DFT results

According to PBE+D3(BJ), a Cl substitutional on S (Cl$_\text{S}$) (site 1 of 3) in Sn$_2$S$_3$Se (P3m1) (1 of 12 replaced) has an a-axis lattice constant of 3.732 angstrom, a c-axis length of 11.71 angstrom, a ⟨d$_{NN}$⟩ (dopant site, 3-fold coordination) of 2.771 angstrom and a volume change per atom of 1.111 %. According to DFT (PBE), PtSmSi$_3$ (Fmm2) (remark: doubtful: the pseudopotential, basis or grid may have caused an error) has an a-axis lattice constant of 6.082 angstrom, a length of lattice vector b of 6.088 angstrom, a c-axis length of 9.743 angstrom, a density of 7.912 g/cm^3, a mean distance to the closest neighbouring atom of 2.560 angstrom and an average distance from Sm to its 17 nearest neighbors of 3.274 angstrom. According to DFT (PBE), AlInNSb (R3m) has an a-axis lattice constant of 3.937 angstrom, a c-axis length of 19.91 angstrom, a density of 5.174 g/cm^3, a mean distance to the closest neighbouring atom of 2.175 angstrom and a minimum nearest-neighbour distance of 1.866 angstrom. At the DFT (PBEsol) level, GeSi5N8 (I-4) shows an a-axis lattice constant of 6.501 angstrom and a c-axis length of 6.548 angstrom. According to DFT (PBE), a Br substitutional on I (Br$_\text{I}$) in matlockite-type BaFI (P4/nmm) (1 of 8 replaced) has an a-axis lattice constant of 4.626 angstrom, a c-axis length of 8.374 angstrom, a ⟨d$_{NN}$⟩ (dopant site, 18-fold coordination) of 3.998 angstrom and a volume change per atom of -1.622 %. At the PBE+D3(BJ) level, Zr$_2$Cd$_2$P$_3$Cl$_3$ (C2/m) shows an a-axis lattice constant of 17.81 angstrom, a length of lattice vector b of 3.749 angstrom, a c-axis length of 6.763 angstrom, a density of 4.484 g/cm^3, a mean distance to the closest neighbouring atom of 2.576 angstrom and a conventional-cell β of 95.77 deg. At the DFT (PBEsol) level, a Sn substitutional on Ti (Sn$_\text{Ti}$) (next to 2 C and 1 N) in Ti$_4$CN (Cmmm) (1 of 16 replaced) shows an a-axis lattice constant of 6.944 angstrom, a length of lattice vector b of 7.152 angstrom, a c-axis length of 3.058 angstrom, a ⟨d$_{NN}$⟩ (dopant site, 3-fold coordination) of 2.321 angstrom and a volume change per atom of 1.741 %. At the DFT (PBE) level, YVSi2 (Pmc21) shows an a-axis lattice constant of 3.759 angstrom, a length of lattice vector b of 5.382 angstrom, a c-axis length of 6.894 angstrom, a density of 4.667 g/cm^3, a mean distance to the closest neighbouring atom of 2.537 angstrom and a minimum nearest-neighbour distance of 2.380 angstrom. According to DFT (PBEsol), Ni substituting for Cu in CoCuAl3 (P3m1) (1 in 6) has an a-axis lattice constant of 4.025 angstrom, a c-axis length of 4.903 angstrom, a ⟨d$_{NN}$⟩ (dopant site, 11-fold coordination) of 2.539 angstrom and a volume change per atom of -0.539 %. According to DFT (PBEsol), a Pb substitutional on In (Pb$_\text{In}$) (site 2 of 2) in Al$_2$GaIn$_2$As$_5$ (Cm) (1 of 6 replaced) has an a-axis lattice constant of 7.178 angstrom, a length of lattice vector b of 4.137 angstrom, a c-axis length of 17.17 angstrom, a ⟨d$_{NN}$⟩ (dopant site, 4-fold coordination) of 2.735 angstrom and a volume change per atom of 1.589 %. At the DFT (r2SCAN) level, an In substitutional on Si (In$_\text{Si}$) in VTiSiGe (Pmm2) (25% In substitution) shows an a-axis lattice constant of 2.902 angstrom, a length of lattice vector b of 8.304 angstrom, a c-axis length of 5.018 angstrom, a ⟨d$_{NN}$⟩ (dopant site, 12-fold coordination) of 2.827 angstrom and a volume change per atom of 4.175 %. At the DFT (PBE) level, an In substitutional on Ga (In$_\text{Ga}$) in Ga$_2$CdO$_4$ spinel (1 of 8 replaced) shows an a-axis lattice constant of 8.823 angstrom, a ⟨d$_{NN}$⟩ (dopant site, 6-fold coordination) of 2.193 angstrom and a volume change per atom of 2.398 %.